[MACE-MPA-0 (machine-learned potential)] Ba₂ZrSnO₆ in P4/mmm, No. 123: lowest ω_opt(Γ) (< 0 if imaginary) = 79.57 cm^-1
[PBEsol] NiAgCu₂ in R3̄m, No. 166: free-carrier plasma energy in the c direction = 6.038 eV, ρ × λ (directional average) = 8.084 10⁻¹⁶ Ω m², resistivity–mean free path product in the basal plane = 7.313 10⁻¹⁶ Ω m², ρ × λ parallel to the c axis = 10.24 10⁻¹⁶ Ω m²
[PW91] NbAg in P4/nmm, No. 129: near-Fermi-level density of states (DOS, window half-width ≈ 0.2 eV) = 0.833 states/eV per atom
[PBEsol] MnB₂ in P6/mmm, No. 191, on the lattice of TiB2: magnetic moment = 0.73 μB/atom; vs experiment: unstrained MnB2 (P6/mmm): saturation moment per atom = 0.19 μB (per Mn atom, corrected for Mn3B4 impurity)
[HSE06@PBE] Ge₂SnSiO₈ in Pm, No. 6, +1% biaxial strain in the (001) plane, other dimensions held: calculated energy band gap = 3.30 eV
[PBE] NiAl₇ in P6̄m2, No. 187, +2.25% biaxial strain in the (0001) plane: near-Fermi-level density of states (DOS, window half-width ≈ 0.2 eV) = 0.383 states/eV per atom
[PET-OMat-S (machine-learned potential)] Li₂FeCoO₄ in I4̄m2, No. 119: volume = 9.0 Å3/atom
[HSE06] Al₂SeS in R3m, No. 160: calculated energy band gap = 2.01 eV